{"compound": "FeMnV2", "space_group": "P4/mmm", "system": "Va(Mn)^{0} center, 32-atom host supercell, chemical potentials taken from the elemental phases", "method": "r²SCAN", "remark": "doubtful: it includes the strain energy of another functional's geometry", "energy of formation [eV]": 1.9}
{"compound": "AlCuSiSe4", "space_group": "I-4", "system": "Se(Si)^{0} center, 35-atom host supercell, chemical potentials taken from the elemental phases", "method": "PET-OMat-S (machine-learned potential)", "energy of formation [eV]": 2.4}
{"compound": "ferric sulfide", "space_group": "R-3c", "system": "v(Fe)^{0} center, 30-atom supercell, Fe-rich conditions", "method": "MACE-MPA-0 (machine-learned potential)", "energy of formation [eV]": 1.6}
{"compound": "ordered Ge0.25Si0.75", "space_group": "R3m", "system": "v(Si)^{0} center (next to 3 Ge and 1 Si), 28-atom supercell, Si-rich conditions", "method": "r²SCAN", "remark": "doubtful: it includes the strain energy of another functional's geometry", "energy of formation [eV]": 3.6}
{"compound": "MoW2S6", "system": "v(S)^{0} center (next to 2 Mo and 1 W) in a sheet, 27-atom host supercell, chemical potentials taken from the elemental phases", "method": "PBE", "energy of formation [eV]": 2.8}
{"compound": "Ga5Pd", "space_group": "I4/mcm", "system": "N(i)^{0} center, 24-atom supercell, Pd-rich conditions", "method": "RPBE", "remark": "doubtful: it includes the strain energy of another functional's geometry", "energy of formation [eV]": 1.7}
{"compound": "ordered Zr0.25Ti0.75O2", "space_group": "Cm", "system": "O(i)^{0} center, 48-atom host supercell, chemical potentials taken from the elemental phases", "method": "PBE", "energy of formation [eV]": 1.1}
{"compound": "Au2PbP2", "space_group": "Cmcm", "system": "neutral P-on-Au antisite (3-fold site), 30-atom cell, from the pure elements", "method": "SCAN", "remark": "doubtful: it includes the strain energy of another functional's geometry", "energy of formation [eV]": 1.4}